Hf7TiZn2Ge2C4 (Cm, monoclinic), closely spaced dopants
functional: r2SCAN+SOC
remark: doubtful: it includes the strain energy of another functional's geometry
pair interaction energy (negative = attractive): 0.005 eV

CsCuF3 (I4/mcm, tetragonal)
functional: BEEF-vdW
remark: doubtful: it includes the strain energy of another functional's geometry
ΔH_f: -2.2 eV per atom

Hf3Zr2S6Te4 (Cm, monoclinic), ultrathin sheet, 1L
functional: MACE-MPA-0 (machine-learned potential)
remark: doubtful: it includes the strain energy of another functional's geometry
ΔH_f: -1.3 eV per atom

TeI4 (P-1, triclinic), neutral V_{I} defect (site 4 of 4), 30 atoms per supercell
functional: HSE06+D3(BJ)
remark: doubtful
theoretical widest band gap in the vicinity of the Fermi level: 1.016 eV
theoretical E_gap (HOMO-LUMO): 1.016 eV

SrCuCrAs2(100) surface (I-4m2, tetragonal), 4.0 Å slab
functional: r2SCAN meta-GGA
total magnetic moment per atom: 0.6 Bohr magnetons per atom

MnCo3B2 (Fmm2, orthorhombic)
functional: r2SCAN meta-GGA
ΔH_f: -0.3 eV per atom

Ga2Al5P4As3 (R3m, rhombohedral)
functional: DFT (PBEsol)
theoretical widest band gap in the vicinity of the Fermi level: 1.060 eV
theoretical E_gap (HOMO-LUMO): 1.060 eV

WCr5 (P-1)
functional: HSE06 hybrid DFT
theoretical VBM–CBM gap: 0.0 eV